amorphous Al2O3 on amorphous InGaZnO4, O vacancy with added N (charge -1; 0.1 Å into the amorphous InGaZnO4 from the interface; nearest its centre are N at 0.0 Å, Al at 1.8 Å and Ga at 1.9 Å) in a stack
functional: PBEsol on HSE06 geometries
remark: atoms' shifts narrowly missed their lab check; one small model of the interface; includes a wider rearrangement of the stack
initial-state O 1s core-electron binding energy shift (ΔCEBE) induced by the defect on one atom lying 3.2 Å from its centre, the higher in value of 2 classes at that radius: -0.08 eV
O 1s ΔBE due to the defect (initial state, single atom, r = 3.8 Å from the defect centre): -0.22 eV
O 1s ΔBE due to the defect (initial state, single atom, r = 3.9 Å from the defect centre): -0.02 eV

amorphous HfO2 film with TiN(001) top and bottom electrodes and 5.2 × 10¹⁴ cm⁻² of extra oxygen, O vacancy (2.1 Å into the amorphous HfO2 from the electrode's outer plane; nearest its centre are O at 0.8 Å, Hf at 2.1 Å and Ti at 2.3 Å) in a stack
functional: PBEsol on r2SCAN geometries
remark: atoms' shifts narrowly missed their lab check; one small model of the interface; the stack has a lower, rebuilt form; includes a wider rearrangement of the stack; atoms move off their sites
O 1s ΔBE due to the defect (initial state, single atom, r = 2.8 Å from the defect centre): 0.04 eV
O 1s ΔBE due to the defect (initial state, single atom, r = 2.9 Å from the defect centre): 0.04 eV
N 1s ΔBE due to the defect (initial state, single atom, r = 3.0 Å from the defect centre): 0.13 eV
N 1s ΔBE due to the defect (initial state, single atom, r = 3.2 Å from the defect centre): 0.09 eV
O 1s ΔBE due to the defect (initial state, single atom, r = 3.3 Å from the defect centre): 0.18 eV
N 1s ΔBE due to the defect (initial state, single atom, r = 3.3 Å from the defect centre): 0.09 eV

SiO2 layer on the (111) surface of silicon, Si dangling bond (backed by three Si, a centre of the Pb family) (charge -1; 0.4 Å into the Si from the interface; nearest its centre are Si at 0.0 Å, Si at 2.4 Å and Si at 2.4 Å) in a stack
functional: PBEsol on HSE06 geometries
remark: atoms' shifts narrowly missed their lab check; one small model of the interface
mean initial-state O 1s core-level shift (CLS) in binding energy due to the defect for 3 atoms at 3.9 Å from its centre: -0.36 eV
mean initial-state Si 2p core-level shift (CLS) in binding energy due to the defect for 3 atoms at 3.9 Å from its centre: -0.38 eV

SiO2/4H-SiC(11-20), Si dangling bond (backed by three C) with added F (charge +1; spin moment 1 μB; at the interface; nearest its centre are F at 0.8 Å, Si at 0.8 Å and C at 2.2 Å) in a stack
functional: PBEsol on HSE06 geometries
remark: atoms' shifts narrowly missed their lab check; one small model of the interface; includes a wider rearrangement of the stack
initial-state O 1s core-electron binding energy shift (ΔCEBE) induced by the defect on one atom lying 3.3 Å from its centre, the higher in value of 2 classes at that radius: 0.87 eV
C 1s ΔBE due to the defect (initial state, single atom, r = 3.4 Å from the defect centre): 0.31 eV
Si 2p ΔBE due to the defect (initial state, single atom, r = 3.4 Å from the defect centre): 0.81 eV
Si 2p ΔBE due to the defect (initial state, single atom, r = 3.7 Å from the defect centre): 0.58 eV
defect-induced Si 2p XPS binding energy shift in the initial-state approximation for the one atom of the lower-valued of 2 types located 3.8 Å from the center of the defect: 0.09 eV
initial-state Si 2p core-electron binding energy shift (ΔCEBE) induced by the defect on one atom lying 3.8 Å from its centre, the higher in value of 2 classes at that radius: 0.54 eV

o-Hf0.5Zr0.5O2(100) on a-SiO2, O vacancy (charge +2; 2.1 Å into the amorphous SiO2 from the interface; nearest its centre are Si at 2.1 Å, Si at 2.1 Å and O at 2.2 Å) in a stack
functional: PBEsol on HSE06 geometries
remark: atoms' shifts narrowly missed their lab check; one small model of the interface; the alloy is an ordered stand-in; includes a wider rearrangement of the stack
mean initial-state O 1s core-level shift (CLS) in binding energy due to the defect for 2 atoms at 4.1 Å from its centre: 0.40 eV
Zr 3d ΔBE due to the defect (initial state, single atom, r = 4.2 Å from the defect centre): -0.32 eV
Hf 4f ΔBE due to the defect (initial state, single atom, r = 4.3 Å from the defect centre): 0.22 eV
O 1s ΔBE due to the defect (initial state, single atom, r = 4.3 Å from the defect centre): 0.95 eV

amorphous HfO2 on amorphous SiO2, O vacancy (charge +2; 0.3 Å into the amorphous HfO2 from the interface; nearest its centre are O at 1.5 Å, Hf at 2.0 Å and Si at 2.1 Å) in a stack
functional: PBEsol on HSE06 geometries
remark: atoms' shifts narrowly missed their lab check; one small model of the interface; includes a wider rearrangement of the stack; atoms move off their sites
O 1s ΔBE due to the defect (initial state, single atom, r = 1.5 Å from the defect centre): 3.04 eV
Hf 4f ΔBE due to the defect (initial state, single atom, r = 2.0 Å from the defect centre): 1.11 eV
Si 2p ΔBE due to the defect (initial state, single atom, r = 2.1 Å from the defect centre): 1.66 eV
O 1s ΔBE due to the defect (initial state, single atom, r = 2.4 Å from the defect centre): 0.91 eV
O 1s ΔBE due to the defect (initial state, single atom, r = 2.6 Å from the defect centre): 0.94 eV
O 1s ΔBE due to the defect (initial state, single atom, r = 2.7 Å from the defect centre): 1.04 eV

model 2 of the amorphous SiO2/amorphous InGaZnO4 heterostructure, O vacancy (charge +2; 4.4 Å into the amorphous SiO2 from the interface; nearest its centre are O at 1.7 Å, Si at 2.1 Å and O at 2.7 Å) in a stack
functional: PBEsol on HSE06 geometries
remark: atoms' shifts narrowly missed their lab check; one small model of the interface; not converged with the cell's size
O 1s ΔBE due to the defect (initial state, single atom, r = 1.7 Å from the defect centre): 2.73 eV
Si 2p ΔBE due to the defect (initial state, single atom, r = 2.1 Å from the defect centre): 2.33 eV
defect-induced O 1s XPS binding energy shift in the initial-state approximation for the one atom of the lower-valued of 2 types located 2.7 Å from the center of the defect: 1.88 eV
initial-state O 1s core-electron binding energy shift (ΔCEBE) induced by the defect on one atom lying 2.7 Å from its centre, the higher in value of 2 classes at that radius: 2.11 eV
defect-induced Si 2p XPS binding energy shift in the initial-state approximation for the one atom of the lower-valued of 2 types located 2.9 Å from the center of the defect: 2.35 eV
initial-state Si 2p core-electron binding energy shift (ΔCEBE) induced by the defect on one atom lying 2.9 Å from its centre, the higher in value of 2 classes at that radius: 2.43 eV

a-Al2O3-coated a-In3GaZn2O8, O vacancy with added 2 H (charge +3; spin moment 1 μB; 1.9 Å into the amorphous In3GaZn2O8 from the interface; nearest its centre are O at 1.1 Å, H at 1.2 Å and H at 1.3 Å) in a stack
functional: PBEsol on HSE06 geometries
remark: atoms' shifts narrowly missed their lab check; one small model of the interface; includes a wider rearrangement of the stack; the passivant doesn't stay bonded at the defect
O 1s ΔBE due to the defect (initial state, single atom, r = 1.1 Å from the defect centre): 1.40 eV
O 1s ΔBE due to the defect (initial state, single atom, r = 2.0 Å from the defect centre): 1.68 eV
Zn 2p ΔBE due to the defect (initial state, single atom, r = 2.3 Å from the defect centre): 0.90 eV
In 3d ΔBE due to the defect (initial state, single atom, r = 2.6 Å from the defect centre): 0.85 eV
O 1s ΔBE due to the defect (initial state, single atom, r = 2.6 Å from the defect centre): 0.53 eV
O 1s ΔBE due to the defect (initial state, single atom, r = 2.7 Å from the defect centre): 0.97 eV